Computed values

Task: estimate the r2SCAN meta-GGA result for Ni2Al2O5 (C2/m).
Answer: total magnetic moment per atom 0.00 μ_B/atom

Task: estimate the r2SCAN meta-GGA result for K2W3Mo3Se6 (P-6).
Answer: total magnetic moment per atom 0.00 μ_B/atom

Task: estimate the r2SCAN meta-GGA result for BaSrSbO3N (Imm2).
Answer: total magnetic moment per atom 0.00 μ_B/atom

Q: What does DFT (PBE) give for CaGe2F6 (P42/m)?
A: The total magnetic moment per atom is 0.00 μ_B/atom.

Task: estimate the r²SCAN+rVV10 result for Rb2MgPdF6 (I4/mmm).
Answer: total magnetic moment per atom 0.00 μ_B/atom

Task: estimate the r2SCAN meta-GGA result for Tc2GaC (P6_3/mmc).
Answer: total magnetic moment per atom 0.38 μ_B/atom

Q: What does r²SCAN+rVV10 give for half-Heusler ScPdBi (F-43m)?
A: The total magnetic moment per atom is 0.00 μ_B/atom.

Task: estimate the DFT (PBE) result for TaBeB (P-6m2).
Answer: total magnetic moment per atom 0.00 μ_B/atom